Simulation summary

Hf(NMe2)4 adsorbed on hydroxylated wurtzite ZnO(0001), with 5.6 bridging OH per nm², coverage 0.92 per nm², intact | r2SCAN+rVV10 (remark: not checked against measurements; the slab has an unscreened polarization field; a bond of the surface opens) | adsorption energy (negative if bound) -3.36 eV
diamond-cubic germanium, substitutional Ta, net spin 1 μB at charge 0 and 2 μB at charge -1 | HISS (remark: such values missed their lab check) | relaxation energy (charge 0, from the geometry of charge -1) 0.03 eV | Huang Rhys factor (charge 0, from the geometry of charge -1) 1.9 | effective phonon energy (charge 0, along the 0/-1 configuration coordinate) 17 meV | relaxation energy (charge -1, from the geometry of charge 0) 0.03 eV | Huang Rhys factor (charge -1, from the geometry of charge 0) 2.0 | effective phonon energy (charge -1, along the 0/-1 configuration coordinate) 17 meV